reaction Al(EtCp)Cl* → Al(EtCp)* + Cl* on Al/Ni-terminated NiAl(110)
functional: r²SCAN+rVV10//rev-vdW-DF2
remark: the same calculation in rev-vdW-DF2 missed its lab check
activation energy (Ea) relative to the adsorbed reactant state: 0.08 eV

gas-phase reaction AlMe2(NiPr2) → AlMe2(NHiPr) + propene
functional: CCSD(T)//PBE0-D3(BJ)
remark: not checked against measurements
one-step enthalpic barrier at 298 K: 281.9 kJ mol⁻¹

CH2NH* dissociation into CH2* and NH* on Ni(111)
functional: rev-vdW-DF2
remark: this method missed its lab check
activation energy (Ea) relative to the adsorbed reactant state: 0.79 eV
apparent activation barrier, referenced to the gas-phase reactant: -0.56 eV

Si0.5Ge0.5(001)-(2×1) with H background coverage around the reaction site, fully strained to Si (−2.0%), reaction Cl* + H* → HCl(g) (recombinative desorption) at the two atoms of one dimer (Ge-Cl and Ge-H), A = 2.36 nm² per surface cell
functional: HSE06-D3(BJ)//r²SCAN+rVV10 with a ωB97M-V cluster correction
remark: r2SCAN+rVV10 missed its lab check on barriers; one random arrangement of the alloy
Ea: 1.99 eV
Ea,rev (from adsorbed products): 0.14 eV
effective energy barrier including the desorption step (largest climb from any state to any later state): 2.15 eV

SnO2:Ce (P42/mnm, 6.25% of the Sn sublattice, [Ce] = 1.7×10²¹ cm⁻³), periodic dopants in charge state q = 0, undoped lattice parameters from r2SCAN, w/o SOC
functional: LAK on r²SCAN geometries
remark: the same calculation in HSE06 missed its lab check; other states lie between the host-like edges
theoretical shift in bandgap energy from the undoped to the doped crystal (host-like band edges): 0.376 eV

the aqueous cleavage of the Si-O bond of Si(OSiH3)F2-OSiH3 (a cluster model of SiO2) by acetic acid, 3 further explicit waters, etchant at 1 mol/L, associative path
functional: PBE0-D3(BJ)/SMD//B3LYP-D4
remark: this method missed its lab check
ΔGRC relative to isolated reactants (T = 25 °C): 32.9 kJ mol⁻¹
ΔG(separated reactants → intermediate adduct) at 25 °C: 51.6 kJ mol⁻¹
ΔG‡ of TS2 (Si–O scission with 2 H transfers, 25 °C) measured from the separated reactants: 84.3 kJ mol⁻¹
Gibbs free energy change from the separated reactants to the product complex at 25 °C: 61.7 kJ mol⁻¹

gaseous 1,2,4,5-C6H2F4, name: 1,2,4,5-tetrafluorobenzene
functional: r²SCAN-D4//ωB97X-D3(BJ)
adiabatic IP: 8.92 eV

phosphosilicate glass with one P to eight Si (modelled as Si32P4O74), one H2 molecule, at one cell's lowest site, centred 2.94 Å from the nearest atom of the undisturbed glass, closest contact H to O 2.60 Å
functional: PBE0-D3(BJ) on r²SCAN+rVV10 geometries
remark: not checked against measurements; the glass is a bond-switching model
insertion energy (from the gas phase, negative when bound): -0.15 eV

gas-phase reaction BMe2(OSiMe3) → BMe2 + OSiMe3
functional: a collision-limit estimate on ωB97M(2)//PBE0-D3(BJ)
remark: not checked against measurements
log10 of the upper limit to the high-pressure-limit rate constant (s⁻¹) at 200 °C: -49.6
log10 of the upper limit to the high-pressure-limit rate constant (s⁻¹) at 300 °C: -37.5
log10 of the upper limit to the high-pressure-limit rate constant (s⁻¹) at 400 °C: -28.9

F at an interstitial site in amorphous In-Zn oxide (In:Zn = 1:5 at. ratio), site of a twofold-coordinated fluoride anion at charge -1, F–In distances of 2.13 and 2.38 Å, Fermi energy at the conduction band edge, with respect to ½F2
functional: HISS
remark: a learned potential made the glass; not checked against measurements; one site in one model
ΔEf (charge -1): -4.03 eV

P substituting for Si at the coincidence interface of tetragonal MoSi2(110) with Ti-terminated TiN(111), substituting on the most compressed Si site, one solute atom per 0.71 nm², matched at 4:9 surface cells, rotated by 0.1°, TiN strained by 0.9% and 0.6%
functional: r²SCAN
remark: not checked against measurements; an idealized interface, with no sites tried inside the TiN
segregation energy relative to a substitutional site in bulk MoSi2 (negative = favorable segregation): -0.58 eV

F⁻-induced Ge–Si bond scission in the SiGe model cluster Ge(SiH3)(OH)2-SiH3 in water, with 6 extra water molecules treated explicitly, 1 mol L⁻¹ etchant, direct pathway involving no adduct
functional: LC-ωPBE-D3(BJ)/SMD//B3LYP-D4
remark: this method missed its lab check; the change with temperature is unreliable; ωB97M-V's barriers for Ge and SiGe are far above those from measured etch rates
log10 of the Eyring rate constant per bond (s⁻¹) at 80 °C and 1 M etchant: -9.1

shorted FeCAP made of (001)-oriented Pca21 ZrO2 and Zr(0001) electrodes, t = 8 cation layers, hcp Zr strained to film, monodomain, abrupt interfaces, P = 0 for cubic fluorite
functional: PBEsol with a finer k-mesh on r²SCAN+rVV10 geometries
remark: the same calculation in HSE06 missed its lab check; the electrode is strained by up to 6.2%; an electrode reconstructed
Schottky barrier for electrons ΦBn (P away from the contact): 0.43 eV
n-type Schottky barrier with polarisation pointing towards the interface: 0.62 eV
hole injection barrier at the electrode from which the polarization points away: 3.38 eV
EF − EV at the interface that the polarisation points towards: 3.18 eV

gas-phase reaction MoH2Cp2 → MoCp2 + H2
functional: optB88-vdW//PBE0-D3(BJ)
remark: not checked against measurements
ΔH_298K of reaction: 127.6 kJ mol⁻¹

(N2)_i in amorphous In–Ga–Zn–O (In:Ga:Zn = 3:2:1), relative to N2 gas with EF at the conduction band minimum, for a void-adjacent site whose q = 0 configuration is molecular N2 with neither N metal-bound
functional: HISS
remark: a learned potential made the glass; not checked against measurements; without dispersion; one site in one model
ΔEf (charge 0): 1.69 eV

rearranged fluorine-terminated β-Ga2O3(010) slab (terminal and bridging F) after HF adsorption at 0.7 molecules nm⁻², surface area of 1.37 nm² per cell
functional: r²SCAN+rVV10
remark: a rebuilt layer, which a real surface needn't reach
mean Bader charge before modification of surface Ga bonded to 1 F of the added atoms: 2.08 e
⟨q_Bader⟩ after modification, surface Ga coordinated by 1 added F: 2.12 e
initial average length of the back bonds to fluorine and oxygen left intact by the modification, for surface gallium that binds 1 of the introduced fluorine atoms: 1.961 angstrom
avg. length of intact Ga–F/Ga–O back bonds, after modification, surface Ga with 1 added F: 2.095 angstrom

hydroxylated m-ZrO2(-111) with 4.5 × 10¹⁴ bridging OH/cm², H2 adsorbed on a full inhibitor layer of acetic acid (bound by AcOH + OH* → C2H3O2* + H2O; 4.5 per nm²), A = 1.33 nm² per cell
functional: transition-state theory on ωB97M-V//r²SCAN+rVV10
remark: r2SCAN+rVV10 missed its lab check on layers' densities and losses
Arrhenius activation energy Ea,des for desorption of the intact molecule, T = 250 °C: 0.15 eV
base-10 logarithm of the rate constant for desorption of the intact molecule in s⁻¹ at 150 °C: 12.2
base-10 logarithm of the rate constant for desorption of the intact molecule in s⁻¹ at 250 °C: 12.5
base-10 logarithm of the rate constant for desorption of the intact molecule in s⁻¹ at 350 °C: 12.7
base-10 logarithm of the rate constant for desorption of the intact molecule in s⁻¹ at 450 °C: 12.9

isolated copper adatom at a B step on Cu(111)
functional: RPBE
remark: the same calculation in r2SCAN+rVV10 missed its lab check on barriers
upper-terrace diffusion barrier (hopping): 0.053 eV
Ea for hopping along the step foot: 0.293 eV
E_hop for descent over the step (from the upper edge): 0.401 eV
ΔEES for the hopping mechanism, ETS(descent) − ETS(terrace): 0.333 eV
step-descent barrier by exchange, from the upper step edge: 0.220 eV
Ehrlich-Schwoebel (ES) barrier, exchange mechanism, as descent saddle minus terrace saddle: 0.151 eV

adsorbate-free Ru(0001), C atom (bonded to 3 H and N; one of 6 alike) of intact adsorbed HfCp(NMe2)3, at a coverage of 0.99/nm²
functional: RPBE ΔSCF on r²SCAN+rVV10 geometries
remark: not checked against measurements
C 1s binding energy shift with respect to C bound to 3 H and one N in gaseous CpHf(NMe2)3 after addition of the adsorbate-free surface's work function: -0.15 eV

N on O's site in amorphous InGaZnO4 (cooled at 270 K/ps), at an O site originally bonded to Ga at 1.82 Å, In at 2.13 Å, In at 2.18 Å
functional: HISS
remark: a learned potential made the glass; not checked against measurements, and a related check on crystals missed; one site in one model
reaction energy Er for occupying the vacant O site from ½N2 (charge state going from 0 to -1, electron chemical potential at the CBM, negative if downhill): 0.39 eV
reaction energy Er for occupying the vacant O site from ½N2 (charge state going from +2 to -1, electron chemical potential at the CBM, negative if downhill): -0.55 eV

bare Ge(100), with buckled dimers (p(2×2)), Cl atom (bonded to Ge of the surface) of reacted ClF3 (split into Cl (on Ge) and 3 × F (on Ge)), coverage 0.78 per nm²
functional: r²SCAN ΔSCF on r²SCAN+rVV10 geometries
remark: not checked against measurements; other products may be lower
ΔEB(Cl 2p3/2) relative to Cl bound to 3 F in ClF3(g): -9.73 eV
initial-state component of the Cl 2p3/2 binding energy shift with respect to Cl coordinated by 3 F atoms in gaseous ClF3: -6.75 eV
final-state contribution to the Cl 2p3/2 core-level shift relative to Cl bonded to 3 F in gas-phase ClF3: -2.98 eV

gaseous TaH2, name: tantalum dihydride
functional: r²SCAN-D4//ωB97X-D3(BJ)
remark: the doublet is spin-contaminated, so the true gap may differ much; a ground state's spin is unsure
doublet–quartet electronic energy gap (ED − EQ): 0.18 eV

orthorhombic nickel monosilicide (Pnma), Be_Ni
functional: PBEsol
remark: not checked against measurements
hydrostatic strain-induced shift in formation energy at ΔV/V = -1.5%: -8 meV
hydrostatic strain-induced shift in formation energy at ΔV/V = +1.5%: 4 meV
formation energy relative to the unstrained crystal at -2% biaxial strain in the (001) plane: 35 meV
formation energy relative to the unstrained crystal at +2% biaxial strain in the (001) plane: -75 meV
change in defect formation energy at -1% strain under uniaxial stress along [100]: -20 meV
change in defect formation energy at +1% strain under uniaxial stress along [100]: 12 meV

F-terminated α-Al2O3(0001) (15.3 F/nm²), reaction Al* + 3 F* + 2 Hdmae(g) → Al vacancy + AlF(dmae)2(g) + 2 HF(g) (dmae = 2-dimethylaminoethoxide) at a top Al atom (originally bonded to 3 O and 3 F), surface area of 1.37 nm² per cell
functional: rev-vdW-DF2//r²SCAN+rVV10
remark: r2SCAN+rVV10 missed its lab check on which materials etch
net reaction energy per atom removed: 3.14 eV

reaction Ti(cyclo[CCHCHCHCH])(Cp)* → Ti(Cp)* + cyclo[CCHCHCHCH]* on Si-terminated C54-TiSi2(111)
functional: harmonic transition-state theory on rev-vdW-DF2
remark: this method missed its lab check on barriers
log10 k_fwd (s⁻¹) at 200 °C: 2.8
log10 k_fwd (s⁻¹) at 300 °C: 4.7
log10 k_fwd (s⁻¹) at 400 °C: 6.1

clean tungsten (110) surface, reaction Mo(C6H6)2 → C12H11Mo* + H* (by C-H scission) at a full inhibitor layer of aniline (bound by aniline → C6H6N* + ½ H2; 2.0 per nm²), less one molecule per cell,, A = 1.48 nm² per cell
functional: optB88-vdW//r²SCAN+rVV10
remark: not checked against measurements; an unconfirmed saddle
surface reaction barrier starting from the adsorbed state: 0.20 eV

Pca2₁ Hf0.5Zr0.5O2 with 6.25% Ti on the cation sites, biaxially strained (-1%) (001) film, single Hf15Zr15Ti2O64 SQS, coherent polarization reversal through the tetragonal structure
functional: LDA
remark: the same calculation in r2SCAN+rVV10 missed its lab check; real films switch at far lower fields
intrinsic coercive field from the maximum slope of the switching path, forward: 13.0 MV/cm
ideal coercive field from the steepest point of the switching energy profile, backward: 14.8 MV/cm

gaseous PtS2, name: platinum disulfide
functional: B2GP-PLYP-D3(BJ)//ωB97X-D3(BJ)
remark: not checked against measurements; a ground state's spin is unsure
adiabatic ionisation energy to the rearranged cation: 9.52 eV

amorphous mixed oxide of indium, gallium and zinc in the atomic proportions 10:1:1, Zn atom (neighbours O at 1.99, 2.02, 2.06, 2.08 and 2.09 Å; nearest metal In at 2.92 Å), defect-free quenched configuration #4
functional: HSE06 ΔSCF on r²SCAN geometries
remark: not checked against measurements; a learned potential made the glass
XPS chemical shift ΔEb of the Zn 2p level relative to its mean in the defect-free film: -0.18 eV

gaseous AsPhCl2, name: dichloro(phenyl)arsine
functional: binary-encounter-Bethe (BEB) theory on Hartree-Fock orbitals with an ωB97M-V threshold
remark: not checked against measurements
peak total electron-impact ionisation cross-section: 21.5 Å²
E(σ_max) for electron-impact ionization: 72 eV

a 4-atom Rh cluster on bare cubic TaN(100), distorted, lowest flat-lying form
functional: PBEsol
remark: a soft, vacancy-free slab, unlike the real crystal
shortest Rh-Rh distance in the cluster: 2.56 angstrom
shortest distance to a surface N atom: 2.07 angstrom
total Bader charge of the cluster: -1.42 e
net spin magnetization of the cluster by Hirshfeld partitioning: 0.0 μB
adhesion energy of the cluster to the support, without cluster relaxation energy (positive = attractive): 12.22 eV

Bi-doped Al Σ5 (210)[001] symmetric tilt grain boundary (fcc), solute concentration at the boundary of 1 atom/0.89 nm²
functional: r²SCAN
remark: only its sign was checked against measurements
change in Griffith work of interfacial separation per solute atom (Rice-Wang, negative if embrittling), solute at the energetically preferred site on either fracture surface: -1.32 eV
ΔW_sep (solute at its lowest-energy fracture-surface site): -0.24 J/m^2